Within PET-MAD-S 1.6 (machine-learned potential), Cu2AlInW4O16 (C2) is found to have a shear sound speed (polycrystalline) of 2.568 km/s and a Debye characteristic temperature from elastic data of 384.0 K.
Within DFT-PBEsol, Ga3AlP2Sb2 (Pmm2) is found to have a shear sound speed (polycrystalline) of 2.864 km/s and a Debye characteristic temperature from elastic data of 327.6 K.
Within DFT-PBEsol, Cd4As3P5 (P2) is found to have a shear sound speed (polycrystalline) of 2.220 km/s and a Debye characteristic temperature from elastic data of 260.0 K.
WPt (Pmma) was studied in DFT-HSE06, where its shear sound speed (polycrystalline) equals 2.880 km/s and its Debye characteristic temperature from elastic data equals 386.4 K.
Cs4BaSr3Bi4 (I-42m) was studied in PET-OMAD-S (machine-learned potential), where its shear sound speed (polycrystalline) equals 1.069 km/s and its Debye characteristic temperature from elastic data equals 96.84 K.
InAl3AsSb3 (R3m) was studied in DFT-PBEsol, where its shear sound speed (polycrystalline) equals 2.488 km/s and its Debye characteristic temperature from elastic data equals 268.9 K.
Cu2CdSnSeSTe2 (Cm) was studied in PET-OMat-S (machine-learned potential), where its shear sound speed (polycrystalline) equals 1.858 km/s and its Debye characteristic temperature from elastic data equals 206.5 K.
Within DFT-PBEsol, NaAgIn2Se3Te (P1) is found to have a shear sound speed (polycrystalline) of 1.387 km/s and a Debye characteristic temperature from elastic data of 149.6 K.
Mg2ZnCd3Se4Te2 (P1) was studied in DFT-r2SCAN, where its shear sound speed (polycrystalline) equals 1.862 km/s and its Debye characteristic temperature from elastic data equals 202.8 K.
Within DFT-PBEsol, Li2CaSnTe2Se2 (Fmm2) is found to have a shear sound speed (polycrystalline) of 1.512 km/s and a Debye characteristic temperature from elastic data of 171.6 K.
Within DFT-PBEsol, Ga2Al3P2Sb3 (R3m) is found to have a shear sound speed (polycrystalline) of 2.877 km/s and a Debye characteristic temperature from elastic data of 324.8 K.
HgZn3SeTeS2 (Pmm2) was studied in PET-OMat-S (machine-learned potential), where its shear sound speed (polycrystalline) equals 1.970 km/s and its Debye characteristic temperature from elastic data equals 225.3 K.
Within PET-MAD-S 1.6 (machine-learned potential), Sr2Sc2InGa (Imma) is found to have a shear sound speed (polycrystalline) of 2.312 km/s and a Debye characteristic temperature from elastic data of 246.0 K.
Cd2MgSeTe2 (Cm) was studied in DFT-PBEsol, where its shear sound speed (polycrystalline) equals 1.638 km/s and its Debye characteristic temperature from elastic data equals 173.4 K.
Within PET-MAD-S 1.6 (machine-learned potential), YScInGaN4 (Pm) is found to have a shear sound speed (polycrystalline) of 2.916 km/s and a Debye characteristic temperature from elastic data of 396.9 K.
Within DFT-PBEsol, LiAgZnGeTe4 (I-4) is found to have a shear sound speed (polycrystalline) of 1.592 km/s and a Debye characteristic temperature from elastic data of 172.9 K.